Computed values

rev-vdW-DF2 gives the reaction Ti(N(CH3)2)Cl2* → TiCl2* + N(CH3)2* on Si-terminated C49-TiSi2(021) (axes a < c < b) a d(Ti–N) at the transition state for the bond being cleaved of 2.95 Å, a magnitude of the TS imaginary frequency with the slab atoms held fixed of 58 cm⁻¹, a net adsorbate charge at the transition state from Bader analysis of -0.42 e and a ΔE<sub>ZPE</sub>‡ for the forward reaction of -0.02 eV.
rev-vdW-DF2 predicts that the reaction Ti(N(CH3)2)2(NH3)(Cp)* → Ti(N(CH3)2)(NH3)(Cp)* + N(CH3)2* on N/Ti-terminated TiN(100) (remark: the barrier may be too low, as DFT didn't follow the whole path) has a d(Ti–N) at the transition state for the bond being cleaved of 3.25 Å, a magnitude of the TS imaginary frequency with the slab atoms held fixed of 62 cm⁻¹, a net adsorbate charge at the transition state from Bader analysis of -0.27 e and a ΔE<sub>ZPE</sub>‡ for the forward reaction of 0.02 eV.